post-reaction complex of the gas-phase protolysis Pt(NH<sub>2</sub>)F<sub>5</sub> + NH<sub>3</sub> → Pt(NH<sub>2</sub>)<sub>2</sub>F<sub>4</sub> + HF, 2S+1 = 3
functional: ωB97X-D3(BJ)
Pt-F distance (bond that the reaction breaks): 3.26 Å
Pt-F Mayer bond order (bond that the reaction breaks): 0.00
H-N distance (bond that the reaction breaks): 2.71 Å
H-N Mayer bond order (bond that the reaction breaks): 0.00
Pt-N distance (bond that the reaction forms): 1.94 Å
Pt-N Mayer bond order (bond that the reaction forms): 0.93

activated complex through which PtF<sub>6</sub> and SiH<sub>2</sub>Cl<sub>2</sub> exchange ligands in the gas phase to form PtClF<sub>5</sub> and SiH<sub>2</sub>ClF, triplet-state reaction, step 2 out of 2
functional: ωB97X-D3(BJ)
Pt-F distance (bond that the reaction breaks): 2.55 Å
Pt-F Mayer bond order (bond that the reaction breaks): 0.10
Si-Cl distance (bond that the reaction breaks): 4.46 Å
Si-Cl Mayer bond order (bond that the reaction breaks): 0.00
Pt-Cl distance (bond that the reaction forms): 2.99 Å
Pt-Cl Mayer bond order (bond that the reaction forms): 0.20